Calculated properties

* manganese gallium germanide MnGaGe (P4/nmm, no. 129), Ni incorporated on the Ga sublattice (NiGa), on 1 of 8 sublattice sites: HSEsol (remark: doubtful) total magnetization of the cell 25.99 Bohr magnetons
* barium indium tungsten oxide Ba₃In₂WO₉ (P3̄m1, no. 164), neutral antisite In on the Ba sublattice (InBa) (site 2 of 2), 45-atom simulation cell: MGGAC total magnetization of the cell 0.997 Bohr magnetons, highest spin moment of any atom 0.537 Bohr magnetons
* AgNCO (P2₁/m, no. 11), neutral antisite C on the N sublattice (CN), 32-atom simulation cell: rVV10 (remark: doubtful: it relaxed to a cell whose proportions differ from the given one's by over 8%) total magnetization of the cell 1 Bohr magnetons, highest spin moment of any atom 0.169 Bohr magnetons
* NbBr₂I₂ (Immm, no. 71), Te incorporated on the I sublattice (TeI) (site 1 of 2), on 1 of 16 sublattice sites: optB88-vdW total magnetization of the cell 0.998 Bohr magnetons, highest spin moment of any atom 0.385 Bohr magnetons
* zinc tin selenide Zn₂SnSe₄ (I4̄2m, no. 121), Sb incorporated on the Sn sublattice (SbSn), on 1 of 5 sublattice sites: DFT-r2SCAN total magnetization of the cell 1 Bohr magnetons, highest spin moment of any atom 0.142 Bohr magnetons
* Bi₂Ge₃O₉ (P6₃/m, no. 176), Mg incorporated on the Bi sublattice (MgBi), on 1 of 4 sublattice sites: r²SCAN+rVV10 (remark: doubtful: the moment doesn't fit the electron count, so bands are partly filled on this k-mesh) total magnetization of the cell 0.778 Bohr magnetons, highest spin moment of any atom 0.129 Bohr magnetons
* Rb₂Cu₂STe (Amm2, no. 38), neutral missing Rb atom (VRb) (next to 4 Cu, 4 S and 1 Te), 36-atom simulation cell: DFT-PBEsol total magnetization of the cell 0.911 Bohr magnetons, highest spin moment of any atom 0.057 Bohr magnetons
* In₅Ga₂PSb₆ (Cm, no. 8), neutral missing Ga atom (VGa) (site 1 of 2), 42-atom simulation cell: PBEsol+D3 (remark: doubtful) total magnetization of the cell 0.923 Bohr magnetons